## bare TiN(100) surface, reaction Mo(cht)(CO)3 → Mo(cht)(CO)2* + CO* (and then CO leaves to the gas; Mo(cht)(CO)3 = tricarbonyl(cycloheptatriene)molybdenum) at a full inhibitor layer of ethanol (bound by EtOH → C2H5O* + ½ H2; 6.7 per nm²), less one molecule per cell,, 1.78 nm² cell, gas at 10 Pa
transition-state theory on optB88-vdW//r2SCAN+rVV10 results
remark: not checked against measurements; with estimated vibrations
Arrhenius-form activation energy for release of the gaseous product from the surface at 250 °C: 0.72 eV
common logarithm of k_des in s⁻¹ for the volatile product at 250 °C: 8.9

## non-crystalline SiO₂ with 4.1 surface OH groups per square nanometer, tetrakis(dimethylamido)molybdenum adsorbed on a full inhibitor layer of bis(dimethylamino)dimethylsilane (bound by SiMe2(NMe2)2 + H* → SiC4H12N* + C2H7N; 2.1 per nm²), 1.45 nm² cell, gas at 10 Pa
transition-state theory on HSE06-D3(BJ)//r2SCAN+rVV10 results
remark: not checked against measurements; one patch of a glass that a learned potential made; the slab has a lower form; with estimated vibrations
log₁₀ of the equilibrium fractional surface coverage of the undissociated molecule at 250 °C, reactions excluded: -9.1

## amorphous HfO2 with 6.7 OH per nm², carrying the product of O-H* + Ru(PhEt)(Et-chd) → O-Ru(PhEt)(Et-chd·H)*, reaction Ru(PhEt)(Et-chd·H)* + H2 → RuH(PhEt)(Et-chd·H)* + H* (with that H on an atom that held the fragment), 1.19 nm² cell, gas at 10 Pa
transition-state theory on ωB97M-V//r2SCAN+rVV10 results
remark: not checked against measurements; a lower path may exist; one patch of a glass that a learned potential made; the precursor's own reaction is doubtful; the product can fall back, so it assumes a further step that takes 1 s; with estimated vibrations
log10(net TOF / s⁻¹) at 150 °C, without competing reactions: -25.3
log10(net TOF / s⁻¹) at 250 °C, without competing reactions: -22.5
log10(net TOF / s⁻¹) at 350 °C, without competing reactions: -20.6
log10(net TOF / s⁻¹) at 450 °C, without competing reactions: -19.2

## bare W(110), MoCl5 adsorbed on a full inhibitor layer of HCOOH (bound by HCOOH → CHO2* + ½ H2; 7.4 per nm²), 1.48 nm² cell, gas at 10 Pa
transition-state theory on rev-vdW-DF2//r2SCAN+rVV10 results
remark: not checked against measurements; with estimated vibrations
log₁₀ of the equilibrium fractional surface coverage of the undissociated molecule at 400 °C, reactions excluded: -2.6

## clean Cu(111) surface, reaction HfCp(OMe)3 → Hf(C5H5)(OMe)2* + OMe* (HfCp(OMe)3 = (cyclopentadienyl)trimethoxohafnium) at a full inhibitor layer of acetylacetone (enol) (bound by Hacac → C5H7O2* + ½ H2; 2.7 per nm²), less one molecule per cell,, 1.48 nm² cell, gas at 10 Pa
transition-state theory on optB88-vdW//r2SCAN+rVV10 results
remark: not checked against measurements; a lower path may exist; the inhibitors move aside, over an unknown barrier; with estimated vibrations
kB T² d ln k/dT for the reaction from the adsorbed state at 250 °C: 0.75 eV
common logarithm of the forward reaction rate coefficient (per second, from the adsorbed state) at 250 °C: 5.8
lg(k_rev/s⁻¹), T = 250 °C: 11.7
log10 of the forward turnover frequency in s⁻¹ at 250 °C, neglecting the reverse reaction: -3.5

## clean Ru(0001) surface, HfCl4 adsorbed on a full inhibitor layer of acetone (bound by acetone → C3H5O* + ½ H2; 4.4 per nm²), less one molecule per cell,, 1.57 nm² cell
rev-vdW-DF2//r2SCAN+rVV10 results
remark: not checked against measurements
adsorption energy for molecular (undissociated) adsorption, negative if favourable: -1.13 eV